Simulation summary

[r2SCAN+rVV10] hydroxylated (101) surface of α-cristobalite SiO2, 4.9 OH nm⁻², all single silanols, reaction O-Ru(EtCp)* + H2 → O-RuH* + EtCpH (co-reactant's ligand exchange; following O-H* + Ru(EtCp)(dmpd) → O-Ru(EtCp)* + Hdmpd; the grafted Ru is bonded to one O and one OH of the surface; dmpd = 2,4-dimethylpentadienyl), 1.63 nm² slab cell (remark: the reference surface relaxed to a lower form): length of the newly formed Ru-H bond in the product = 1.57 angstrom